| Formula | Symmetry | Functional | States at the Fermi level per eV per atom of its element (Mn 3d) | States at the Fermi level per eV per atom of its element (Ge 4s) | States at the Fermi level per eV per atom of its element (Ge 4p) | States at the Fermi level per eV per atom of its element (N 2p) |
|---|---|---|---|---|---|---|
| Mn12Ge4N3 | P4/m, No. 83 | r2SCAN meta-GGA | 0.61 | 0.023 | 0.32 | 0.11 |